At the the study of doping limits (r2SCAN+rVV10, against HSE06's band edges) level, monoclinic Ir1 S1 Si1 in P2_1/c, monoclinic shows a p-type Fermi-level pinning energy above the valence-band maximum of 0.18 eV, an n-type Fermi-level limit below EC of -0.41 eV and a larger of the n-type and p-type doping limits of 0.18 eV.
At the r2SCAN meta-GGA level, orthorhombic B17 Si3 Ti10 in Cmcm, orthorhombic shows a magnetic moment per atom of 0.00 Bohr magnetons per atom.
According to HSE06 hybrid DFT, monoclinic Bi2 K3 O12 P3 in C2/c, monoclinic has a calculated band gap of 5.33 eV.
According to learned potential, on a structure that it relaxed and DFT didn't, a (001)-oriented surface of tetragonal Ag5 Ti2 V10 W3 in P4/mmm, tetragonal (slab: large) has a MLIP adsorption energy of O (MLIP-relaxed structure, no DFT relaxation) of 1.79 eV.
According to r2SCAN meta-GGA, orthorhombic B1 Ni1 Ta1 in Pnma, orthorhombic has an E_form of -0.67 eV per atom.
According to an optimally tuned hybrid (PBE-based, with a spin-orbit correction), rhombohedral ordered MgSe0.2S0.8 in R3m, rhombohedral has a min. direct gap minus Eg (optimally tuned hybrid DFT) of 0.68 eV.
According to r2SCAN+rVV10, orthorhombic Mg3 S2 Se1 in Cmcm, orthorhombic has a volumetric mass density of 3.24 g/cc, a decomposition energy (negative if stable) of 36 meV atom⁻¹ and a cohesive energy of the solid of 3.97 eV per atom.
According to revTPSS, hexagonal Ga2 Y1 in P6/mmm, hexagonal has a volumetric mass density of 6.22 g/cc and a DOS at the Fermi level of 0.40 per eV per atom.
At the r2SCAN meta-GGA level, tetragonal Pt3 Sn1 in I4/mmm, tetragonal shows a volumetric mass density of 17.84 g/cc, a decomposition energy (negative if stable) of 105 meV atom⁻¹, a cohesive energy of the solid of 5.36 eV per atom and a DOS at the Fermi level of 0.37 per eV per atom.
According to r2SCAN meta-GGA, tetragonal Li2 Mg1 S8 Sn2 Zn2 in P-4, tetragonal has an E_form of -0.98 eV per atom.
At the r2SCAN meta-GGA level, tetragonal Ba3 F2 O5 Sc2 in I4/mmm, tetragonal shows a K0 of 100 GPa.
At the DFT (PBEsol) level, the (10-10) surface of Pd2HfGa in P63/mmc shows an E_vac − EF of 4.08 eV.